{"compound": "Cd2AsCl", "space_group": "P3m1", "system": "+1% uniaxial strain along [0001]", "method": "PW91", "volume [Å³ per atom]": 31}